Computed values

trigonal Sr6Rh2Ag (P-31m, #162), (10-11) face, 9.5 Å film
functional: N12
remark: doubtful: it includes the strain energy of another functional's geometry
specific surface energy: 0.45 J/m^2

4H-niobium(IV) selenide (P-6m2, #187), tellurium replacing selenium (site 1 of 4), 12.5% Te
functional: HSE06+D3(BJ)
N(E) within ~0.4 eV of E_F: 0.610 states/eV per atom

Li2MgBr4 (Cmmm)
functional: HSE06
calculated largest energy gap near the Fermi level: 5.830 eV
calculated energy gap between occupied and unoccupied states: 5.830 eV

tetragonal ZrMoO4 (I41/amd, #141), (110) face, 5.3 Å film
functional: HISS
calculated E_gap: 3.33 eV